First-principles data

1. D513 Ni2Al3(11-20) with one adsorbed C atom per cell, cell cross-section parallel to the surface: 135 Å²: r2SCAN meta-GGA d_Al-C (mean, added atom–substrate bonds) 2.08 Å, d_Ni-C (mean, added atom–substrate bonds) 1.89 Å
2. L12 Al3Lu(111) with one adsorbed C atom per cell, 120 Å² surface cell: r2SCAN meta-GGA d_Al-C (mean, added atom–substrate bonds) 1.99 Å, d_Lu-C (mean, added atom–substrate bonds) 2.52 Å
3. CsCl-structured ScAl(110) with 1 C adatom/cell, cell cross-section parallel to the surface: 128 Å²: r2SCAN meta-GGA (remark: the bare face reconstructs in this cell) d_Al-C (mean, added atom–substrate bonds) 1.98 Å, d_Sc-C (mean, added atom–substrate bonds) 2.25 Å
4. Al-terminated θ-CuAl2(110) with one adsorbed C atom per cell, cut with its top layer 1.35 Å above the next (Al) layer, termination variant 1, 163 Å² surface cell: r2SCAN meta-GGA d_Al-C (mean, added atom–substrate bonds) 2.03 Å, d_Cu-C (mean, added atom–substrate bonds) 2.26 Å
5. Al-terminated CsCl-type NiAl(100) with 7.6 C atoms per nm², deposited at random and annealed, mean of 2 samples, 131 Å² surface cell: r2SCAN meta-GGA d_Al-C (mean, added atom–substrate bonds) 2.00 Å, d_Ni-C (mean, added atom–substrate bonds) 2.12 Å
6. CsCl-type IrAl(110) capped with a thin melt-quenched SiC layer, 43 atoms/nm² layer, averaged over 2 samples, 101 Å² surface cell: r2SCAN meta-GGA (remark: a learned potential made the layer) d_Al-C (mean, added atom–substrate bonds) 2.14 Å, d_Al-Si (mean, added atom–substrate bonds) 2.74 Å, d_Ir-Si (mean, added atom–substrate bonds) 2.46 Å
7. Al-terminated θ-CuAl2(110) under a thin melt-quenched SiOCH layer, layer of 53 atoms per nm², mean of 2 samples, cut with its top layer 1.35 Å above the next (Al) layer, termination variant 1, 163 Å² surface cell: r2SCAN meta-GGA (remark: a learned potential made the layer) d_Al-C (mean, added atom–substrate bonds) 2.01 Å, d_Al-H (mean, added atom–substrate bonds) 1.71 Å, d_Al-O (mean, added atom–substrate bonds) 1.83 Å